* Pd2Co3 [P6_3/mmc]: GGA-PBEsol formation energy from the elements 0.10 eV per atom
* ZnBeS2 [Pmc2_1]: LDA (remark: doubtful: it includes the strain energy of another functional's geometry) formation energy from the elements -1.02 eV per atom
* Ta2La2O5Se2 [I4/mmm]: r²SCAN formation energy from the elements -2.81 eV per atom
* Mo2TiSi6 [C222]: r²SCAN-L (remark: doubtful: it includes the strain energy of another functional's geometry) formation energy from the elements -0.36 eV per atom
* Pb3GeSe4 [C2/m]: r²SCAN-L (remark: doubtful: it includes the strain energy of another functional's geometry) formation energy from the elements -0.39 eV per atom
* Zr12C6AsP2Se3 [P-62m]: r²SCAN+SOC formation energy from the elements -1.33 eV per atom
* GaMo2C MAX phase: PET-MAD-S 1.6 (machine-learned potential) formation energy from the elements -0.15 eV per atom
* Cs4CrSe2S2 [C2]: r²SCAN formation energy from the elements -1.21 eV per atom
* Cd6YLa [P4/mmm]: GAM formation energy from the elements -0.21 eV per atom
* K4CsH5 [C2/m]: PET-OMAD-S+D3(BJ) (machine-learned potential) formation energy from the elements -0.27 eV per atom
* Al6Pd4NbHf5 [Amm2]: mBEEF (remark: doubtful: it includes the strain energy of another functional's geometry) formation energy from the elements -0.57 eV per atom
* Sn4GeTe5 [R-3m]: HSE (remark: doubtful: it includes the strain energy of another functional's geometry) formation energy from the elements -0.21 eV per atom